formula	symmetry	case	theory	ħω_p (Drude) [eV]
Mg5Pd8Pt11	P4/mmm, no. 123	-	r2SCAN, from the optical spectrum	3.29
Pd2Sb	P6_3/mmc, no. 194	-	r2SCAN, from the optical spectrum	5.68
Ag2Nb3TeS6	Amm2, no. 38	-	r2SCAN, from the optical spectrum	2.08
Hg3WF6	P-31m, no. 162	-	r2SCAN, from the optical spectrum	2.20
LiGaAl	Cmcm, no. 63	-	r2SCAN, from the optical spectrum	7.36
CsRb2	P6_3/mmc, no. 194	wavelength: 633, thickness: 10	r2SCAN, from the optical spectrum	3.39
CaZrPt	F-43m	-	r2SCAN, from the optical spectrum	4.17
Mg6PdCu2	I4/mmm	-	r2SCAN, from the optical spectrum	7.27